First-principles data

When Hf6AuAs2 in P-62m, #189 is calculated with r2SCAN, the Im ε_inter at ħω = 0.5 eV is 57, the Im ε_inter at ħω = 0.75 eV is 24, the Im ε_inter at ħω = 1 eV is 25, the Im ε_inter at ħω = 1.25 eV is 27, the Im ε_inter at ħω = 1.5 eV is 29 and the Im ε_inter at ħω = 2 eV is 23. We ran r2SCAN on Ca3Cu2Au4 in C2/m, #12 and found that its Im ε_inter at ħω = 0.5 eV is 62, its Im ε_inter at ħω = 0.75 eV is 30, its Im ε_inter at ħω = 1 eV is 14, its Im ε_inter at ħω = 1.25 eV is 12, its Im ε_inter at ħω = 1.5 eV is 15 and its Im ε_inter at ħω = 2 eV is 13. When Y3Ru2Sn3 in C2/m, #12 is calculated with r2SCAN, the Im ε_inter at ħω = 0.5 eV is 64, the Im ε_inter at ħω = 0.75 eV is 45, the Im ε_inter at ħω = 1 eV is 34, the Im ε_inter at ħω = 1.25 eV is 25, the Im ε_inter at ħω = 1.5 eV is 26 and the Im ε_inter at ħω = 2 eV is 20. We ran r2SCAN on NbCoAl in P-62m, #189 and found that its Im ε_inter at ħω = 0.5 eV is 24, its Im ε_inter at ħω = 0.75 eV is 25, its Im ε_inter at ħω = 1 eV is 32, its Im ε_inter at ħω = 1.25 eV is 35, its Im ε_inter at ħω = 1.5 eV is 35 and its Im ε_inter at ħω = 2 eV is 31. When SrPd2Sb in Pnma is calculated with r2SCAN, the Im ε_inter at ħω = 3 eV is 11 and the Im ε_inter at ħω = 5 eV is 5.0. We ran r2SCAN on Ca3Ni4Si2 in C2/m, #12 and found that its Im ε_inter at ħω = 0.5 eV is 22, its Im ε_inter at ħω = 0.75 eV is 40, its Im ε_inter at ħω = 1 eV is 26, its Im ε_inter at ħω = 1.25 eV is 19, its Im ε_inter at ħω = 1.5 eV is 14 and its Im ε_inter at ħω = 2 eV is 12. We ran r²SCAN+rVV10 on BaMo6Te6 in P-6, #174 and found that its Im ε_inter at ħω = 0.5 eV is 0.18, its Im ε_inter at ħω = 0.75 eV is 0.22, its Im ε_inter at ħω = 1 eV is 1.3, its Im ε_inter at ħω = 1.25 eV is 4.8, its Im ε_inter at ħω = 1.5 eV is 6.9 and its Im ε_inter at ħω = 2 eV is 9.9. When ScMg2Sb in P4/mmm, #123 is calculated with r2SCAN, the Im ε_inter at ħω = 0.5 eV is 85, the Im ε_inter at ħω = 0.75 eV is 29, the Im ε_inter at ħω = 1 eV is 20, the Im ε_inter at ħω = 1.25 eV is 15, the Im ε_inter at ħω = 1.5 eV is 11 and the Im ε_inter at ħω = 2 eV is 13. When La2Ni2Rh in Immm, #71 is calculated with r2SCAN, the Im ε_inter at ħω = 3 eV is 19 and the Im ε_inter at ħω = 5 eV is 8.0. We ran r2SCAN on TiCuIn2 in P4/mmm and found that its Im ε_inter at ħω = 3 eV is 15 and its Im ε_inter at ħω = 5 eV is 10. When TaRh2Ir8 in C2/m, #12 is calculated with r2SCAN, the Im ε_inter at ħω = 0.5 eV is 225, the Im ε_inter at ħω = 0.75 eV is 127, the Im ε_inter at ħω = 1 eV is 83, the Im ε_inter at ħω = 1.25 eV is 63, the Im ε_inter at ħω = 1.5 eV is 51 and the Im ε_inter at ħω = 2 eV is 35. When UGa2 in P6/mmm, #191 is calculated with r2SCAN, the Im ε_inter at ħω = 0.5 eV is 38, the Im ε_inter at ħω = 0.75 eV is 28, the Im ε_inter at ħω = 1 eV is 29, the Im ε_inter at ħω = 1.25 eV is 24, the Im ε_inter at ħω = 1.5 eV is 23 and the Im ε_inter at ħω = 2 eV is 24.